First-principles data

PBEsol gives cubic ordered AlP0.5As0.5 [F-43m] a conduction-band effective mass of 0.31 m₀.
PBEsol gives hexagonal close-packed germanium a calculated energy band gap of 0.00 eV.